First-principles data

Calculations on gaseous ZnCl(OMe) (name: chloro(methoxo)zinc) with r2SCAN-D4//ωB97X-D3(BJ) (remark: not checked against measurements) yield a vertical ionization potential of 9.73 eV, an IP_ad of 9.53 eV, an adiabatic electron affinity EA_ad of 0.88 eV and an anion VDE of 2.23 eV.
With r2SCAN on r2SCAN+rVV10 geometries, we obtain for a surface F atom (bonded to Al; accepting an H bond from O; 0.4 Å above the adsorbate-free surface's top heavy atom) beside intact adsorbed H2O on F-terminated amorphous Al₂O₃ (7.2 F nm⁻²) (coverage 0.90 per nm²) (remark: one small patch, and a learned potential made the glass; the surface is metastable, as it has a lower form; a bond of the surface opens) a Q_Bader of F (ground state) of -0.85 e and a F Bader charge (core-hole state, incl. hole charge) of 0.00 e.
With PBEsol, we obtain for monoclinic P21/c HfO₂ with 6.25% cation-site Fe doping and 1.56% of O sites vacant for charge compensation (stress-free, one quasi-random Hf30Fe2O63 cell) an average clamped static dielectric constant of 18.8, an ε_min^S (static, smallest principal value) of 16.0, a second-largest principal static permittivity at constant strain of 19.5 and a highest principal static k value at fixed strain of 21.0.
Calculations on the ligand transfer O* + Hacac → O-H* + acac*, which hands acac to a top Sn atom (originally bonded to 5 O) on clean rutile SnO₂(110) surface (1.29 nm² cell) with r2SCAN+rVV10 (remark: sensitive to the slab's thickness) yield a zero-point energy change upon adsorption prior to reaction of 0.02 eV and a zero-point correction to ΔEr, infinitely separated reactants to product of 0.01 eV.
With HSE06 (partly with r2SCAN force constants) + T-matrix and Boltzmann transport, we obtain for a Ta_In center in cubic indium oxide (C2-symmetric In site, charge +2, no free-carrier scattering, 1e20 defects/cm³) (remark: the same calculation in r2SCAN missed its lab check on dopants that give free carriers; the defect's scattering is probably a little low) a κL (300 K, boundary MFP 20 nm) of 3.46 W/(m·K), a κL (300 K, boundary MFP 100 nm) of 5.58 W/(m·K) and a κL (300 K, boundary MFP 1000 nm) of 9.24 W/(m·K).
With r2SCAN on HSE06 geometries, we obtain for B on C's site next to O on C's site in 4H-SiC (P63mc) (4H polytype, charge 0, spin 1/2, on the hexagonal site of C and the quasi-cubic site of C, about Cs symmetry, nucleus: Si with 4 C at 1.86 to 1.90 Å, 3.09 Å from the atom with the most spin, mean of 2 alike) an atomic spin population (Voronoi partitioning) of 0.010 electrons.
With r²SCAN, we obtain for decohesion between adjacent (311) planes in iridium (Ir) (Fm3̄m) (cut between atomic planes 1.16 Å apart) (remark: not checked against measurements) a work of cleavage into two relaxed (1×1) surfaces of 6.27 J m-2, an unrelaxed cleavage energy (total for both faces) of 6.75 J m-2, a theoretical cohesive strength for rigid-block separation of 41.5 GPa, an opening displacement at peak traction of 0.5 angstrom and a rigid W_sep per broken bond of 0.74 eV.
With r2SCAN+rVV10, we obtain for Pt(MeCp)Me3 adsorbed on β-Si3N4(0001) with 6.0 F and 6.0 NH per nm² (coverage 0.67 per nm², intact) a net charge of the adsorbed species by Bader partitioning of 0.04 e and an adsorbate-induced shift of the vacuum level of -0.15 eV.
Calculations on a near-interface Ge vacancy in a pseudomorphic Si₀.₇₅Ge₀.₂₅/Si(001) heterostructure (0.7 Å into the Si0.75Ge0.25 from interface 1, at a site bonded to 4 Si, Fermi level at the VBM of Si0.75Ge0.25, against Ge) with HSE06 (remark: one site in one model; not checked against measurements) yield a ΔEf, charge state -2 of 4.82 eV.
Calculations on the initial uptake of MoO2Cl2 after the inhibitor aniline (100 Pa; a full layer wherever it stays) on Mo(110) (clean) vs. a-Ta₂O₅ (4.7 OH nm⁻²) (precursor at 10 Pa) with transition-state theory on r2SCAN+rVV10 (no better than guessing on published processes) (remark: this method missed its lab check on sticking probabilities; first steps on ideal surfaces, not a film's selectivity; one patch of a glass that a learned potential made; the limits are for a further step that takes 1 s or no time; the slab has a lower form; this approach missed its lab check on selectivity; uptake on Mo(110) may be too high) yield a lower estimate of log10 of the relative uptake rate, Mo(110) vs. Ta₂O₅, at T = 250 °C of 5.7, a lower estimate of log10 of the relative uptake rate, Mo(110) vs. Ta₂O₅, at T = 400 °C of 2.4, a lower estimate of log10 of the relative uptake rate, Mo(110) vs. Ta₂O₅, at T = 550 °C of 2.1, an upper end of the range of log10(rate on Mo(110) / rate on Ta₂O₅) for uptake at 250 °C of 22.4, an upper end of the range of log10(rate on Mo(110) / rate on Ta₂O₅) for uptake at 400 °C of 21.6 and an upper end of the range of log10(rate on Mo(110) / rate on Ta₂O₅) for uptake at 550 °C of 20.9.
Calculations on the first intermediate in the aqueous cleavage of the Hf-N bond of Hf(OH)3-NHHf(OH)3 (a cluster model of the oxidised surface of a nitride of Hf) by H2O2 (keeping its O-O bond) (3 further explicit waters, etchant at 1 mol/L, a path on which the metal first binds the new group; at this point: with the bond whole and a new group other than water on the metal) with B3LYP-D4/C-PCM yield a Hf–N_LG distance (LG: leaving group) of 2.347 angstrom.
Calculations on a free-standing (111) film of 5 cation layers cut from cubic (fluorite, Fm-3m) CeO2 (with 7 H2O taken up on each face per 51 Å² cell) with r2SCAN+rVV10 (remark: not checked against measurements; some molecules are loosely bound and turn easily; sensitive to the arrangement of H; the k-mesh can miss a band edge) yield an electron affinity measured from the bulk EC to the mean of the two surface vacuum levels of 3.82 eV.